DFT results

According to PBEsol on HSE06 geometries, F_O–F_O in MgO (charge +1, spin 1/2, about D2h symmetry, nucleus: O with 6 Mg at 2.09 to 2.10 Å, 4.66 Å from the atom with the most spin, mean of 8 alike) (remark: this charge is never the stable one) has an isotropic part of the ¹⁷O hyperfine tensor of -15.9 MHz, an A_dip(¹⁷O) (A∥ = A_iso + 2A_dip) of -0.09 MHz, a C_Q(¹⁷O) of 0.04 MHz and an atomic spin population (Voronoi partitioning) of 0.003 electrons.
According to TASK on r²SCAN+rVV10 geometries, 2H-MoS2 (P63/mmc) with Cl on 2.08% of the S sites (7.7×10²⁰ cm⁻³) (bulk layered crystal, periodic array of neutral dopants, at the undoped r2SCAN+rVV10 lattice, site symmetry m, no spin-orbit coupling) (remark: not checked against measurements; another form is close in energy, and other methods may prefer it) has a Cl contribution to the conduction band minimum of 0.9 % and a conduction band edge spin splitting (minority minus majority) of -0.001 eV.
According to harmonic transition-state theory on r²SCAN+rVV10//rev-vdW-DF2, H loss from cyclic C(CHCH2)CCCHCH* to cyclic C(CHCH)CCCHCH* and adsorbed H on Al-terminated NiAl(100) (remark: the same calculation in rev-vdW-DF2 missed its lab check on barriers) has a decadic logarithm of the forward rate coefficient in s⁻¹ at 200 °C of 5.8, a decadic logarithm of the forward rate coefficient in s⁻¹ at 300 °C of 7.2, a decadic logarithm of the forward rate coefficient in s⁻¹ at 400 °C of 8.1 and a log10 of the reverse rate constant in s⁻¹ at 300 °C, per site at unit coverages of 4.6.
According to r²SCAN+rVV10, a 2-atom Zn cluster on bare TiC(100) (unreacted with the surface) (remark: this method missed its lab check) has a heaped or upright form energy, taken relative to the flat-lying form of 0.71 eV.